{"compound": "monoclinic TiCu3P2", "space_group": "P2/m", "method": "r2SCAN+rVV10", "average volume per atom [Å³ per atom]": 13.8}
{"compound": "monoclinic CaCoCrVSe6", "space_group": "Cm", "method": "DFT (r2SCAN)", "remark": "the magnetic order is undecided", "net spin moment [μB/atom]": 0.44}
{"compound": "tetragonal V3Fe5Zn2", "space_group": "P4mm", "method": "DFT (r2SCAN)", "maximum atomic magnetic moment μ_max [μ_B]": 2.70, "saturation magnetic polarisation Js [T]": 0.32, "spin polarization ratio at the Fermi energy (absolute value) [%]": 3}
{"compound": "monoclinic ScVAsSe2", "space_group": "P2/m", "method": "r2SCAN+rVV10", "D_calc [g/cm3]": 5.23, "energy relative to the most stable decomposition products [meV per atom]": 60, "crystal binding energy relative to isolated atoms [eV atom⁻¹]": 4.81, "N(EF) [per eV per atom]": 0.24}
{"compound": "rhombohedral sodium yttrium sulfide (0001) surface", "space_group": "R-3m", "method": "DFT (r2SCAN)", "γ_surf [J/m2]": 0.57}
{"compound": "hexagonal Ag2TiNbS4", "space_group": "P63/mmc", "method": "r2SCAN+rVV10", "average volume per atom [Å³ per atom]": 18.9}
{"compound": "SbO2", "space_group": "R3m", "system": "(01-12) surface", "method": "DFT (r2SCAN)", "γ_surf [J/m2]": 0.44}
{"compound": "tetragonal V2OI2", "space_group": "I4/mmm", "method": "hybrid DFT (HSE06)", "calculated energy gap [eV]": 2.24}
{"compound": "tetragonal GaRuO4", "space_group": "P-421m", "method": "hybrid DFT (HSE06)", "average volume per atom [Å³ per atom]": 10.2}
{"compound": "orthorhombic GeBPO5", "space_group": "P212121", "method": "r2SCAN+rVV10", "net spin moment [μB/atom]": 0.00}
{"compound": "rhombohedral GeSiN2S", "space_group": "R-3m", "method": "r2SCAN+rVV10", "ΔHf [eV atom⁻¹]": -0.49}
{"compound": "hexagonal Mo3CoP4", "space_group": "P-6m2", "method": "r2SCAN+rVV10", "ΔHf [eV atom⁻¹]": -0.68}